HISS gives a single N-for-O substitution in a low-density model of amorphous InGaZnO₄ at 4.75 g/cm³ (remark: a learned potential made the glass; not checked against measurements, and a related check on crystals missed) a standard deviation among sites of the thermodynamic charge transition level (+1/-1) of 0.21 eV and a site-to-site standard deviation of the charge transition level ε(+1/-1) relative to the VBM of 0.30 eV.